DFT results

Task: estimate the HISS result for Mg on Al's site next to interstitial H in wurtzite AlN (P63mc) (net spin 1 μB at charge +1 and 0 μB at charge 0) (remark: such values missed their lab check).
Answer: vertical emission energy for radiative capture of an electron by the defect in charge state +1 5.07 eV and E$_{opt}$ (vertical), hole photoionization to the valence band from charge +1 1.55 eV

Q: What does DD-r2SCAN give for a vanadium dopant on a La site in hexagonal La$_{2}$O$_{3}$ (#164) (overall spin moment 2 μB when the defect charge is 0, 3 μB when it is -1) (remark: the host also self-traps holes; such values missed their lab check)?
A: The vertical emission energy for radiative capture of a hole by the defect in charge state -1 is 2.26 eV.